Calculated properties

HSE06@PBE run on In2GaAlP4 (space group Cm), (010) surface, 6.0 Å film finished: E_vac − E_CBM = 4.20 eV
PBE+D3(BJ) run on 3C-silicon carbide (space group F-43m, #216), (110) face, hydrogen-terminated film, 6.2 Å thick finished: E_vac − E_CBM = 2.73 eV
PBE run on β-Y2Si2O7 (space group C2/m), (110) surface, 10.7 Å film finished: E_vac − E_CBM = 2.09 eV
HSE06@PBE run on BiSb3Se2Te4 (space group Pm, #6), sheet, N = 2 layers (remark: doubtful) finished: E_vac − E_CBM = 3.95 eV
PBE run on BN (boron nitride), neutral N on the B site in a sheet, periodic cell with 32 atoms finished: E_vac − E_CBM = 1.24 eV
PBE+D3(BJ) run on Hf2ZrS6 (space group C2/m, #12), sheet, layer number N = 1 finished: E_vac − E_CBM = 5.21 eV
r2SCAN run on AlB3N2P2 (space group Cm, #8), (010) face, d_slab = 4.6 Å finished: E_vac − E_CBM = 4.80 eV
rev-vdW-DF2 run on GeSb2Se4, neutral Se monovacancy (site 4 of 4) in a sheet, periodic cell with 28 atoms (remark: doubtful) finished: E_vac − E_CBM = 4.76 eV
HSE06@PBE run on PdPtS2, (100) film, ~9 Å thick ({101} of the parent tetragonal lattice) finished: E_vac − E_CBM = 5.24 eV
LDA run on SnGeSeTe (space group R3m, #160), (11-20) face, d_slab = 6.3 Å finished: E_vac − E_CBM = 4.36 eV
PBE run on In3GaN4 (space group Cm, #8), (010) face, d_slab = 8.7 Å finished: E_vac − E_CBM = 4.86 eV
PBE+D3(BJ) run on As4Te3Se3, sheet (remark: doubtful) finished: E_vac − E_CBM = 3.25 eV
HSE06 run on roquesite (copper indium sulfide), (110) face, d_slab = 7.9 Å finished: E_vac − E_CBM = 4.16 eV [expt.: CuInS2 (chalcopyrite, I-42d): electron affinity 4.04 eV]
PBE run on TiGeO4 (space group Cmmm, #65), (010) face, d_slab = 6.4 Å finished: E_vac − E_CBM = 6.30 eV
PBEsol+D3 run on AlGaPAs (space group Pmc21, #26), (010) face, d_slab = 13.6 Å finished: E_vac − E_CBM = 4.20 eV
LDA run on cubic gallium antimonide, (110) face, d_slab = 11.0 Å finished: E_vac − E_CBM = 4.38 eV [expt.: electron affinity 4.06 eV (single crystal, (110) face, photoelectric threshold minus gap)]
PBEsol+D3(BJ) run on InTe (indium monotelluride) (space group R3m, #160), sheet, N = 2 layers finished: E_vac − E_CBM = 4.13 eV
PBEsol run on clinopyroxene magnesium metagermanate, (001) face, d_slab = 5.1 Å (remark: doubtful: the cells may differ in a second way, such as a distortion that only some of them made, so their differences needn't come from the stated change) finished: E_vac − E_CBM = 3.81 eV
PBEsol+D3 run on wurtzite magnesium telluride, (10-10) face, d_slab = 7.9 Å finished: E_vac − E_CBM = 3.35 eV
HSE06@PBE run on GeO (germanium monoxide) (space group P4/nmm, #129), sheet, N = 5 layers finished: E_vac − E_CBM = 3.59 eV
PBEsol run on In3AlN4 (space group P3m1, #156), (11-20) face, d_slab = 8.6 Å finished: E_vac − E_CBM = 4.77 eV
r2SCAN run on sylvite (potassium chloride), (110) face, d_slab = 6.6 Å finished: E_vac − E_CBM = 1.01 eV [expt.: KCl (Fm-3m): electron affinity 0.4 eV]
PBE run on SnSiGe2 (space group I-42d), (110) surface, 8.4 Å film, hydrogen-capped finished: E_vac − E_CBM = 3.57 eV
PBEsol run on Bi3SbSe6, sheet (remark: doubtful) finished: E_vac − E_CBM = 5.09 eV
revPBE+D3(BJ) run on CaCuP (space group P63/mmc, #194), (11-20) face, d_slab = 6.1 Å finished: E_vac − E_CBM = 3.64 eV
PBEsol run on In4GaAs5 (space group R3m, #160), (11-20) face, d_slab = 6.4 Å finished: E_vac − E_CBM = 4.60 eV
SCAN run on MoSSe (space group P-3m1, #164), sheet, N = 5 layers (remark: doubtful) finished: E_vac − E_CBM = 3.99 eV
PBE run on Rb2SnF6 (rubidium hexafluorostannate) (space group P-3m1, #164), (10-10) face, d_slab = 5.4 Å finished: E_vac − E_CBM = 1.94 eV
LDA run on 4H-lead(II) iodide (space group P63mc, #186), sheet, layer number N = 1 finished: E_vac − E_CBM = 3.79 eV
HSE06 run on MgCd2Te3 (space group P3m1), (11-20) surface, 7.0 Å film finished: E_vac − E_CBM = 3.43 eV
PBE+D3(BJ) run on anatase-type tin dioxide, (100) face, d_slab = 8.0 Å finished: E_vac − E_CBM = 5.12 eV [expt.: SnO2 (P42/mnm): electron affinity 4.9 eV]
PBEsol run on Sr2ZrTiO6 (space group I4/m, #87), (100) face, d_slab = 11.2 Å finished: E_vac − E_CBM = 3.15 eV